DFT results

compound; space group; method; result
CuSe6F2; P-1, triclinic; r²SCAN+rVV10; bulk modulus B0 22 GPa
Ba6RhAu2; P21/c, monoclinic; r2SCAN; "mean net atomic charge of Ba from Bader analysis 0.86 e; mean net atomic charge of Rh from Bader analysis -1.86 e; mean net atomic charge of Au from Bader analysis -1.64 e"
Tb2CuGe6; Amm2; r2SCAN; "electric field gradient Vzz at Cu -1.07 ×10²¹ V/m²; copper electric field gradient (EFG) asymmetry parameter 0.28; Cu quadrupolar coupling magnitude 5.69 MHz; highest pure quadrupole resonance frequency of copper 2.88 MHz"
MnCo5Zn2; I4/mmm, tetragonal; r2SCAN; "d ln M/d ln V 0.64; bulk modulus −V(∂P/∂V) 166 GPa"
ordered In0.5Al0.5F3; R-3, rhombohedral; r2SCAN; bulk modulus B0 30 GPa
La2Ge3Si; Imm2; r2SCAN; resistivity–mean free path product along the worst axis 19.0 ×10⁻¹⁶ Ω m²
Sc8C3As2; C2/m, monoclinic; r2SCAN; magnetic moment per atom 0.17 Bohr magnetons per atom
Zn3Fe2Al4O12; C2/m, monoclinic; r²SCAN+U; "E_hull 11 meV per atom; mass density 4.87 g/cm3"
C2H5AgN2O5; P21/c, monoclinic; r²SCAN+rVV10; "4d orbital population per Ag atom (occupied states) 9.9; occupied Ag 4d band centre relative to the VBM -2.06 eV; 2p orbital population per C atom (occupied states) 2.3; occupied C 2p band centre relative to the VBM -6.45 eV; 2p orbital population per O atom (occupied states) 4.6; occupied O 2p band centre relative to the VBM -4.05 eV"
LiSrRhF6; P312, trigonal; r2SCAN; "mn* parallel to the (001) plane 12 mₑ; electron effective mass along c 7.7 mₑ"
Sc4CSe2S; P2/m, monoclinic; r2SCAN; "mean Bader basin volume V_Bader of Sc 10.6 Å^3; mean Bader basin volume V_Bader of C 19.6 Å^3; mean Bader basin volume V_Bader of Se 27.9 Å^3; mean Bader basin volume V_Bader of S 24.1 Å^3"
C18H14N4O3; P-1, triclinic; r²SCAN+rVV10; calculated band gap 2.21 eV
K3Mn2O8; C2/m, monoclinic; r²SCAN+U; V/N 15.4 Å³/atom
Sr2Au4GeSi3; P-4m2, tetragonal; r2SCAN; bulk modulus B0 91 GPa
SrCaZnSn; F-43m, cubic; r2SCAN; "shear modulus μ 27.3 GPa; E 64.9 GPa; Poisson ratio (ν) 0.19; mass density 4.45 g/cm3; bulk modulus −V(∂P/∂V) 35.0 GPa; universal elastic anisotropy index 0.03"
Pd3AuSb6Te2; R-3, rhombohedral; r2SCAN; "ε′(633 nm) -0.73; optical dielectric constant (imaginary part, 633 nm) 31"